Computed values

Task: estimate the PET-OMat-S (machine-learned potential) result for B2 AuMn (space group Pm-3m) (remark: not the ground state).
Answer: longitudinal sound velocity v_l (polycrystalline) 3.346 km/s, S-wave velocity of the polycrystalline material 1.480 km/s and Θ_D (elastic) 195.1 K

Q: What does r2SCAN give for In8N7Sb (space group Cm)?
A: The enthalpy of formation is 0.06 eV per atom.

Q: What does PBEsol give for InBSb2 (space group P3m1) (-1.6% biaxial strain parallel to (11-20))?
A: The Fermi-surface average of v_F is 4.527 10⁵ m/s, the ΔE vs. the undeformed cell is 3.523 meV per atom and the mean in-plane stress σ_∥ (positive = tensile) is -1.397 GPa.

Q: What does PBE give for PbFCl-type SrFBr (-3% axial strain along [110] at fixed cross-section)?
A: The mean nearest-neighbour (NN) spacing is 2.738 Å, the minimum distance from F to its nearest neighbors is 2.518 Å and the first-shell F bond distance (max.) is 2.518 Å.

Q: What does WC give for cubic lanthanum aluminate (+1.12% [001]/[110] shear strain)?
A: The lowest zone-centre optic mode frequency (negative when imaginary) is 152.1 cm^-1.

Task: estimate the vdW-DF-cx result for cesium lead fluoride (space group Amm2).
Answer: structural energy difference relative to the Pm-3m form -8.76 meV per atom

Q: What does rigid-ion Morse (force field) give for ordered Sn0.5Si0.5O2 (space group Cmmm) (-3% biaxial strain parallel to (100)) (remark: without LO-TO splitting)?
A: The highest optical phonon frequency at Γ is 998 cm^-1.

Q: What does PBEsol give for AgCNS (space group P6_3mc)?
A: The lowest zone-centre optic mode frequency (negative when imaginary) is 14.87 cm^-1.